Calculated properties

trigonal Zn8Ti3Hf (space group P3m1, no. 156), neutral Ti monovacancy (VTi) (next to 4 Ti and 12 Zn), periodic cell with 36 atoms by r²SCAN -> N(E) within ~0.4 eV of E_F 0.468 states/eV per atom, spin polarization ratio near the Fermi energy -2.10 %, net magnetic moment of the simulation cell (spin only) 13.65 μB, maximum atom-resolved spin moment 1.468 μB
Pb3Sn2HgTe6 (space group P-1) by DFT-LDA -> N(E) within ~0.4 eV of E_F 0.263 states/eV per atom
monoclinic ZnPdLa2 (space group P21/m, no. 11) by HSE -> N(E) within ~0.4 eV of E_F 0.750 states/eV per atom
tetragonal Ni2YbGe2 (space group I4/mmm, no. 139) by r²SCAN (remark: doubtful: the average over energy may be far from the value at the Fermi level itself, and can even change the other way) -> N(E) within ~0.4 eV of E_F 2.583 states/eV per atom
monoclinic PdSrPO5 (space group C2/c, no. 15), Pd-site Ir (IrPd), 1 out of 4 by GGA-PBEsol -> N(E) within ~0.4 eV of E_F 0.115 states/eV per atom, spin polarization ratio near the Fermi energy 1.27 %
cubic PdPtZrMg (space group F-43m, no. 216) by HSEsol -> N(E) within ~0.4 eV of E_F 0.482 states/eV per atom
cubic PdBi2 (space group Fm-3m, no. 225), neutral Pd antisite on the Bi site (PdBi), periodic cell with 24 atoms by GGA-PBEsol -> N(E) within ~0.4 eV of E_F 0.475 states/eV per atom
trigonal Ti2ScCa2BaO9 (space group P-3m1, no. 164) by r²SCAN (remark: doubtful) -> N(E) within ~0.4 eV of E_F 0.418 states/eV per atom
cubic MgBa3O (space group Pm-3m, no. 221), Mg-site Sn (SnMg), 1 out of 8 by r²SCAN -> N(E) within ~0.4 eV of E_F 0.813 states/eV per atom
monoclinic Ni7Co2Fe3 (space group C2, no. 5) by r²SCAN -> N(E) within ~0.4 eV of E_F 0.559 states/eV per atom, spin polarization ratio near the Fermi energy -50.38 %, maximum atom-resolved spin moment 3.074 μB
monoclinic Ni5Co3Ge8 (space group Pm, no. 6), Ge-site Sb (SbGe) (site 2 of 8), 1 out of 16 by HSE12 -> N(E) within ~0.4 eV of E_F 0.196 states/eV per atom
trigonal Al6Au3Co (space group P3m1, no. 156), Au-site Cd (CdAu) (next to 7 Al), 1 out of 12 by MS2 -> N(E) within ~0.4 eV of E_F 0.255 states/eV per atom